orthorhombic NiGeTe (Pmn21, no. 31) by r2SCAN -> Im ε_inter at ħω = 0.5 eV 17, Im ε_inter at ħω = 0.75 eV 17, Im ε_inter at ħω = 1 eV 20, Im ε_inter at ħω = 1.25 eV 33, Im ε_inter at ħω = 1.5 eV 32, Im ε_inter at ħω = 2 eV 34
hexagonal La2Cu6P3 (P-62m, no. 189) by r2SCAN -> Im ε_inter at ħω = 0.5 eV 48, Im ε_inter at ħω = 0.75 eV 17, Im ε_inter at ħω = 1 eV 13, Im ε_inter at ħω = 1.25 eV 16, Im ε_inter at ħω = 1.5 eV 16, Im ε_inter at ħω = 2 eV 14
hexagonal Mg2Ni3Ir (P63/mmc, no. 194) by r2SCAN -> Im ε_inter at ħω = 0.5 eV 75, Im ε_inter at ħω = 0.75 eV 63, Im ε_inter at ħω = 1 eV 55, Im ε_inter at ħω = 1.25 eV 39, Im ε_inter at ħω = 1.5 eV 30, Im ε_inter at ħω = 2 eV 23
tetragonal BaAg6Ge2 (P4/mmm, no. 123) by r2SCAN -> Im ε_inter at ħω = 0.5 eV 41, Im ε_inter at ħω = 0.75 eV 47, Im ε_inter at ħω = 1 eV 26, Im ε_inter at ħω = 1.25 eV 25, Im ε_inter at ħω = 1.5 eV 18, Im ε_inter at ħω = 2 eV 17
La8Ir3PdAu4 (R-3m) by r2SCAN -> Im ε_inter at ħω = 3 eV 13, Im ε_inter at ħω = 5 eV 7.2
orthorhombic Nb5Rh (Cmmm, no. 65) by r2SCAN -> Im ε_inter at ħω = 0.5 eV 98, Im ε_inter at ħω = 0.75 eV 73, Im ε_inter at ħω = 1 eV 65, Im ε_inter at ħω = 1.25 eV 56, Im ε_inter at ħω = 1.5 eV 48, Im ε_inter at ħω = 2 eV 34
La2NiAs (Cmcm) by r2SCAN+rVV10 -> Im ε_inter at ħω = 3 eV 10, Im ε_inter at ħω = 5 eV 6.1
BaPtSn2Ge (I4mm) by r2SCAN -> Im ε_inter at ħω = 3 eV 15, Im ε_inter at ħω = 5 eV 6.5
Mg2Ag9Ga (P4/mmm) by r2SCAN -> Im ε_inter at ħω = 0.5 eV 83, Im ε_inter at ħω = 0.75 eV 27, Im ε_inter at ħω = 1 eV 13, Im ε_inter at ħω = 1.25 eV 6.6, Im ε_inter at ħω = 1.5 eV 3.9, Im ε_inter at ħω = 2 eV 3.5
monoclinic ordered W0.5Mo0.5Si2 (C2/m, no. 12) by r2SCAN -> Im ε_inter at ħω = 0.5 eV 1.9, Im ε_inter at ħω = 0.75 eV 2.3, Im ε_inter at ħω = 1 eV 2.8, Im ε_inter at ħω = 1.25 eV 3.9, Im ε_inter at ħω = 1.5 eV 7.0, Im ε_inter at ħω = 2 eV 7.2
orthorhombic Hf6C4P (Cmcm, no. 63) by r2SCAN -> Im ε_inter at ħω = 0.5 eV 45, Im ε_inter at ħω = 0.75 eV 35, Im ε_inter at ħω = 1 eV 28, Im ε_inter at ħω = 1.25 eV 22, Im ε_inter at ħω = 1.5 eV 18, Im ε_inter at ħω = 2 eV 14
rhombohedral Hf2CBi2 (R-3m, no. 166) by r2SCAN+rVV10 -> Im ε_inter at ħω = 0.5 eV 22, Im ε_inter at ħω = 0.75 eV 17, Im ε_inter at ħω = 1 eV 18, Im ε_inter at ħω = 1.25 eV 14, Im ε_inter at ħω = 1.5 eV 16, Im ε_inter at ħω = 2 eV 20
orthorhombic ZrZnGe (Pnma, no. 62) by r2SCAN -> Im ε_inter at ħω = 0.5 eV 72, Im ε_inter at ħω = 0.75 eV 44, Im ε_inter at ħω = 1 eV 37, Im ε_inter at ħω = 1.25 eV 27, Im ε_inter at ħω = 1.5 eV 24, Im ε_inter at ħω = 2 eV 23
orthorhombic CaBiMgO4 (Imma, no. 74) by r2SCAN -> Im ε_inter at ħω = 0.5 eV 10, Im ε_inter at ħω = 0.75 eV 4.4, Im ε_inter at ħω = 1 eV 0.76, Im ε_inter at ħω = 1.25 eV 0.00, Im ε_inter at ħω = 1.5 eV 0.00, Im ε_inter at ħω = 2 eV 0.00
monoclinic Li6Au5Zn (C2/m, no. 12) by r2SCAN -> Im ε_inter at ħω = 0.5 eV 101, Im ε_inter at ħω = 0.75 eV 40, Im ε_inter at ħω = 1 eV 32, Im ε_inter at ħω = 1.25 eV 22, Im ε_inter at ħω = 1.5 eV 15, Im ε_inter at ħω = 2 eV 8.2
tetragonal W2NiB2 (P4/mbm, no. 127) by r2SCAN -> Im ε_inter at ħω = 3 eV 16, Im ε_inter at ħω = 5 eV 12
hexagonal PtAg3 (P-6m2, no. 187) by r2SCAN -> Im ε_inter at ħω = 3 eV 7.1, Im ε_inter at ħω = 5 eV 4.4
hexagonal MgNi3Si2 (P63/mmc, no. 194) by r2SCAN -> Im ε_inter at ħω = 3 eV 11, Im ε_inter at ħω = 5 eV 7.7
TbAl4 (Imma) by r2SCAN -> Im ε_inter at ħω = 3 eV 21, Im ε_inter at ħω = 5 eV 6.5
tetragonal CaLa3Sn12 (P4/mmm, no. 123) by r2SCAN -> Im ε_inter at ħω = 3 eV 10, Im ε_inter at ħω = 5 eV 6.0
trigonal ZrAl4C4 (P-3m1, no. 164) by r2SCAN -> Im ε_inter at ħω = 3 eV 2.9, Im ε_inter at ħω = 5 eV 8.8
hexagonal ordered YTe0.5Se0.5 (P63/mmc, no. 194) by r2SCAN+rVV10 -> Im ε_inter at ħω = 3 eV 3.1, Im ε_inter at ħω = 5 eV 6.7
NbRhPdPt (I-4m2) by r2SCAN -> Im ε_inter at ħω = 3 eV 46, Im ε_inter at ħω = 5 eV 7.3
YSc2Ag2 (Cmcm) by r2SCAN -> Im ε_inter at ħω = 3 eV 7.5, Im ε_inter at ħω = 5 eV 4.8